DFT results

| Compound | Case | Theory | Remark | Fermi level above the 4H-SiC VBM at which charge states -1 and -2 have equal formation energy [eV] |
|---|---|---|---|---|
| interstitial carbon close to the interface of nitridated SiO2 on the polar faces of 4H-SiC | 0.6 Å into the amorphous SiO2 from interface 2, the C face, (000-1), of 4H-SiC against nitrided SiO2, bonded to 1 C + 3 Si at charge +2, bonded to 1 C + 2 Si at charge -4 | TASK | one site in one model; one charge is only metastable; includes a wider rearrangement of the stack; its rebonding leaves an atom further out short of a bond; the defect moves or rebonds away from this site; the same calculation in HSE06 missed its lab check | 3.06 |